self-supporting (101)-cut sheet of tetragonal anatase (I41/amd) TiO2 made up of 6 layers of cations, 2×1 cell, bare, doped with 1 Ce for Ti per 39 Å² cell, dopants in the middle layers
functional: r2SCAN+rVV10
remark: not checked against measurements
solution energy (taking up fluorite CeO2 and giving off rutile TiO2): 2.111 eV per Ce
magnitude of the dopant-induced change in the vacuum potential step across the slab: 0.03 eV

vacuum-separated HfO2 (001) slab containing 6 cation layers and constructed from the monoclinic structure (space group P21/c), 2×1 cell, bare, doped with 1 Ce for Hf per 53 Å² cell, dopants in the outermost cation layer
functional: r2SCAN on r2SCAN+rVV10 geometries
remark: not checked against measurements
energy of solution per Ce ion, fluorite CeO2 taken up, monoclinic HfO2 given off: -0.486 eV per Ce
vacuum-level offset of the doped film minus that of the undoped film (dopant-side face relative to the opposite face): -0.72 eV

vacuum-separated Hf0.5Zr0.5O2 (001) slab containing 6 cation layers and constructed from the monoclinic structure (space group P21/c), Hf and Zr in alternate planes, 2×1 cell, bare, doped with 1 Ce for Hf per 53 Å² cell, dopants in the outermost cation layer at the face with the lower vacuum level before doping
functional: r2SCAN on r2SCAN+rVV10 geometries
remark: not checked against measurements
energy of solution per Ce ion, fluorite CeO2 taken up, monoclinic HfO2 given off: -0.356 eV per Ce
doping-induced shift in the vacuum-level offset (high-E_vac side minus low-E_vac side, as assigned before doping): 0.63 eV

slab model of the orthorhombic Pca21 ZrO2 (001) surface (free-standing, 6 cation layers), polar axis c, 1×2 cell, with 2 × (OH⁻ added on the positive face and H⁺ added on the negative face), doped with 1 Ce for Zr per 53 Å² cell, dopants in the middle layers
functional: PBEsol on r2SCAN+rVV10 geometries
remark: not checked against measurements
energy of solution per Ce ion, fluorite CeO2 taken up, monoclinic ZrO2 given off: 0.316 eV per Ce